First-principles data

1. YCu4Ga (space group Cmmm), partner: Al(001): r2SCAN+rVV10 adhesion energy per unit area on Al(001) calculated with r2SCAN+rVV10 2.83 J/m², ratio of work of adhesion to work of cohesion for the interface with Al(001) (DFT, r2SCAN+rVV10) 1.15
2. YGa2 (space group P42/mmc), partner: Al(001): r2SCAN+rVV10 adhesion energy per unit area on Al(001) calculated with r2SCAN+rVV10 1.93 J/m²
3. Zr2CuAl8 (space group P4/mmm), partner: Al(001): r2SCAN+rVV10 adhesion energy per unit area on Al(001) calculated with r2SCAN+rVV10 3.06 J/m²
4. HfZr4Ta2Nb3Al30 (space group I4mm), partner: Al(001): r2SCAN+rVV10 adhesion energy per unit area on Al(001) calculated with r2SCAN+rVV10 3.85 J/m²
5. Y2Cu3Ga (space group Fmmm): r2SCAN+rVV10 adhesion energy per unit area on Al(001) calculated with r2SCAN+rVV10 2.64 J/m², ratio of work of adhesion to work of cohesion for the interface with Al(001) (DFT, r2SCAN+rVV10) 1.08